DFT results

orthorhombic Mg3CuAu9Zn7 (Pmmm) / DFT (r2SCAN) / formation energy: -0.33 eV per atom